Computed values

We ran GGA-PBEsol on cuprokalininite (copper thiochromite) (starting from the I41/amd structure) and found that its cell length a is 9.684 angstrom, its density is 4.327 g/cm³, its mean nearest-neighbour distance is 2.259 angstrom and its shortest Cu–X distance (X any atom) is 2.223 angstrom. As measured, it has a = 9.82 Å (spinel).
When Pt2Mg2Si3 (space group C2/m, #12) is calculated with PET-OMat-S (machine-learned potential) (remark: without LO-TO splitting), the highest optical phonon frequency at Γ is 371 1/cm.
We ran optPBE-vdW on Al3Ga5N8 (space group Amm2, #38) (remark: doubtful: it includes the strain energy of another functional's geometry) and found that its ΔEf is -0.93 eV atom⁻¹.
We ran r²SCAN on Mg2HgSe3 (space group C2/m) and found that its mean bond length between the Hg site and its 6 nearest neighbours is 2.840 angstrom.